[HSE06] ZnC2PH6Cl (space group No. 36): calculated energy band gap = 3.83 eV